Q: What does rev-vdW-DF2 give for potassium hexabromopalladate(IV) in R-3, rhombohedral?
A: The density is 4.141 g cm⁻³, the avg. NN distance r_NN is 2.689 Å, the cell parameter a is 7.286 Å, the c-axis length is 17.38 Å and the average K-site bond length (6 nearest neighbors) is 3.472 Å.

Q: What does DFT-LDA give for Ga3BAs4 in P3m1, trigonal?
A: The electronic DOS in a window of about ±0.2 eV centered on the Fermi energy is 0.022 states/eV per atom.